Simulation summary

Formula, Symmetry, System, Functional, Remark, Result
Cu1 Ge1 Ti1, "I4/mmm, tetragonal", -, PET-OMat-S (machine-learned potential), -, formation energy -0.4 eV/atom
Br1 Cl2 Ga1, "C2/m, monoclinic", at 1.5 GPa, HSE06+D3, -, volume 28 Å³/atom
Mo1 V1 Zr2, "R3̄m, rhombohedral", -, rev-vdW-DF2, -, density of states within about 0.4 eV of the Fermi level 1.382 states/eV per atom; largest spin moment on one atom 1.792 μB
NiAgPb4, P4/mmm, -, HSE06, -, volume 26 Å³/atom
Sn3Si7, Imm2, -, HSE06, -, formation energy 0.1 eV/atom
Cd1 Cl4 Cu2, "P4̄2m, tetragonal", on the lattice of Cu2ZnCl4, PBEsol, without LO-TO splitting, highest zone-center phonon frequency 292 cm-1
Ba1 In3 Mg1, "I4̄m2, tetragonal", "+1% biaxial strain in the (001) plane, other dimensions held", vdW-DF-C09, -, "density of states within about 0.2 eV of the Fermi level 0.333 states/eV per atom; energy relative to the unstrained cell 1.701 meV/atom; mean in-plane stress, positive in tension 0.843 GPa"
Ba1 O6 Rh2, "P3̄1m, trigonal", -, MACE-MPA-0 (machine-learned potential), -, shear modulus (Hill average) 28.93 GPa; Young's modulus (Hill average) 77.56 GPa; elastic constant C11 149.6 GPa; elastic constant C12 72.61 GPa; elastic constant C13 47.61 GPa; elastic constant C33 111.2 GPa